First-principles data

TASK run on defect complex of an oxygen vacancy and an added sulfur atom near the a-HfO₂/a-In₂O₃ heterointerface, 2.0 Å into the amorphous HfO2 from interface 1 (remark: one site in one model; one charge is only metastable; includes a wider rearrangement of the stack; the same calculation in HSE06 missed its lab check) finished: (+2/+1) charge transition level above the a-In₂O₃ VBM = 2.61 eV